## oxygen vacancy near the a-SiO₂/a-InGaZnO₄ interface (model 2), 1.8 Å into the amorphous SiO2 from interface 1, total charge 0, reaction: Si-Si + a free H atom → Si• + H-Si, or a bridge of H
HSE06 results
remark: one path at one site in one model; may include a change elsewhere in the stack; not checked against measurements
energy of the initial state relative to the neutral site alone and a free H atom: 0.19 eV
energy of the transition state relative to the neutral site alone and a free H atom: 0.25 eV
energy of the final state relative to the neutral site alone and a free H atom: -2.27 eV